Formula & Symmetry & System & Method & Remark & Isotropic ⁶⁹Ga hyperfine coupling a [MHz] & Axial ⁶⁹Ga hyperfine coupling b (A∥ = a + 2b) [MHz] \\
\hline
wurtzite GaN & P63mc & Rh on Ga's site, charge +1, spin 1/2, about C1 symmetry, nucleus: Ga with 4 N at 1.93 to 1.99 Å, 3.24 Å from the atom with the most spin & HSE & the isotropic part lacks core polarization & 28.4 & 1.94 \\
zinc-blende GaAs & F-43m & Na on Ga's site, charge -1, spin 1/2, about C3v symmetry, nucleus: Ga with 4 As at 2.41 to 2.47 Å, 6.71 Å from the atom with the most spin, mean of 3 alike & HSE & the isotropic part lacks core polarization & 1.93 & 1.45 \\
monoclinic Ga2O3 & - & Mo_{Ga}, charge 0, spin 3/2, on the Ga site with 6 O at a mean 2.00 Å, about Cs symmetry, nucleus: Ga with 4 O at 1.83 to 1.86 Å, 3.33 Å from the atom with the most spin & r2SCAN on HSE06 geometries & the isotropic part lacks core polarization; in a test radical the isotropic part was over 25% off the all-electron value & 18.6 & 0.76 \\
rutile SnO2 & P42/mnm & Ga on Sn's site next to N on O's site, charge -1, spin 1/2, about C2v symmetry, nucleus: Ga with 5 O at 1.98 to 2.04 Å and 1 N at 2.03 Å, part of the defect, 2.03 Å from the atom with the most spin & r2SCAN on HSE06 geometries & the isotropic part lacks core polarization; in a test radical the isotropic part was over 25% off the all-electron value & -101 & -1.72 \\
θ-Al2O3 & - & F_{O}-Ga_{Al} associate, charge 0, spin 1/2, on the Al site with 4 O at a mean 1.77 Å and the O site with 3 Al at a mean 1.83 Å, about Cs symmetry, nucleus: Ga with 3 O at 1.87 to 1.89 Å, part of the defect and with the most spin & PBEsol on HSE06 geometries & this charge is never the stable one; the isotropic part lacks core polarization & 4747 & 55.7 \\
ZnGaInO4 & P2/m & Ga_{Zn}-Li_{Zn} associate, Ga and Zn ordered in rows, charge +1, spin 1/2, about C1 symmetry, nucleus: Ga with 4 O at 1.83 to 1.88 Å, 2.65 Å from the atom with the most spin & PBEsol on HSE06 geometries & the isotropic part lacks core polarization & -23.0 & -0.24 \\
ordered Hf0.5Zr0.5O2 & Pc & Ga_{Hf}-W_{Hf} associate, polar orthorhombic phase, Hf and Zr in alternate (001) planes, charge -1, spin 1, about C1 symmetry, nucleus: Ga with 5 O at 1.94 to 2.09 Å, part of the defect, 3.65 Å from the atom with the most spin & r2SCAN on HSE06 geometries & the isotropic part lacks core polarization; in a test radical the isotropic part was over 25% off the all-electron value & 47.0 & 1.04 \\